DFT results

Within HSE06 on r2SCAN geometries, an O atom (bonded to 1 In, 1 Ga and 1 Zn at 1.81 to 2.04 Å) in amorphous InGaZnO<sub>4</sub> generated with a cooling rate of 3 K/ps (non-defective cell, melt-quench realization 2) (remark: such values missed their lab check; a learned potential made the glass) is found to have a ¹⁷O quadrupolar coupling constant C_Q of 6.01 MHz.

An O atom (bonded to 3 In and 1 Zn; 2.50 Å from the defect) at interstitial H (charge +1; as a hydroxyl; nearest metals Zn at 2.5 Å, In at 2.5 Å, Zn at 2.7 Å, In at 2.8 Å and Ga at 3.5 Å) in amorphous In-Ga-Zn oxide (In:Ga:Zn = 3:1:2) was studied in HSE06 on r2SCAN geometries (remark: such values missed their lab check; a learned potential made the glass; includes a lasting rearrangement of the glass), where its ¹⁷O quadrupolar coupling constant C_Q equals 2.13 MHz.

An O atom (bonded to 1 In, 1 Ga and 1 Zn at 1.80 to 2.08 Å) in amorphous phase of In-Ga-Zn-O with 1:1:2 cation stoichiometry (non-defective cell, melt-quench realization 2) was studied in r2SCAN with semicore states (remark: such values missed their lab check; a learned potential made the glass), where its ¹⁷O quadrupolar coupling constant C_Q equals 5.21 MHz.

An O atom (bonded to 4 Ga at 1.84 to 2.25 Å) in amorphous Ga<sub>2</sub>O<sub>3</sub> (non-defective cell, melt-quench realization 2) was studied in LAK on r2SCAN geometries (remark: such values missed their lab check; a learned potential made the glass), where its ¹⁷O quadrupolar coupling constant C_Q equals 4.18 MHz.